Computed values

With PBEsol, we obtain for the (11-20) face of trigonal SrLaCu2Sb2 (strontium lanthanum copper antimonide) (space group No. 164) (slab thickness = 6.6 Å) an electronic density of states near the Fermi level (within about 0.2 eV) of 0.498 states/eV per atom.
With PBEsol, we obtain for the (100) surface of TiPd7 (space group I4/mmm) (7.7 Å film) an electronic density of states near the Fermi level (within about 0.2 eV) of 0.851 states/eV per atom.
With HSE06, we obtain for tetragonal Ti-Ni-Ag compound TiNiAg (space group No. 107) an electronic density of states near the Fermi level (within about 0.2 eV) of 0.284 states/eV per atom and an avg. Fermi velocity v_F of 5.457 10⁵ m/s.
Calculations on the (110) face of tetragonal Ta-Cu compound TaCu (space group No. 129) (slab thickness = 7.9 Å) with r2SCAN+SOC yield an electronic density of states near the Fermi level (within about 0.2 eV) of 0.821 states/eV per atom.
With r2SCAN, we obtain for the (001) face of tetragonal Ta-Mn compound Ta2Mn (space group No. 139) (slab thickness = 4.8 Å) an electronic density of states near the Fermi level (within about 0.2 eV) of 1.017 states/eV per atom, a near-E_F spin polarization of 18.93 % and a maximum atom-resolved spin moment of 0.888 μB.
Calculations on the (10-11) face of rhombohedral Fe-Ni compound FeNi6 (space group No. 148) (slab thickness = 12.3 Å) with PBEsol yield an electronic density of states near the Fermi level (within about 0.2 eV) of 1.249 states/eV per atom, a near-E_F spin polarization of -73.45 % and a maximum atom-resolved spin moment of 2.792 μB.
Calculations on a (10-10) slab of V-Ni compound VNi3 (thickness ≈ 8 Å, Pd substituted for the outermost Ni) with LDA yield an electronic density of states near the Fermi level (within about 0.2 eV) of 0.783 states/eV per atom.
With rVV10, we obtain for a 2D sheet of monoclinic Hf2Ti2VSe10 (hafnium titanium vanadium selenide) (space group No. 12) (2-layer) an electronic density of states near the Fermi level (within about 0.2 eV) of 0.370 states/eV per atom, a near-E_F spin polarization of 68.68 % and a maximum atom-resolved spin moment of 1.199 μB.
With HSE06, we obtain for tetragonal SrCoRuGe2 (strontium cobalt ruthenium germanide) (space group No. 119) an electronic density of states near the Fermi level (within about 0.2 eV) of 0.349 states/eV per atom.
With r2SCAN, we obtain for orthorhombic BaAuGe2 (barium gold germanide) (space group No. 63) an electronic density of states near the Fermi level (within about 0.2 eV) of 0.394 states/eV per atom.
Calculations on the (010) surface of AgSn2Se3 (space group Immm) (8.6 Å film) with PBEsol yield an electronic density of states near the Fermi level (within about 0.2 eV) of 0.407 states/eV per atom.
Calculations on the (10-10) surface of In2PSb (space group P-3m1) (6.9 Å film) with PBEsol (remark: doubtful) yield an electronic density of states near the Fermi level (within about 0.2 eV) of 0.329 states/eV per atom.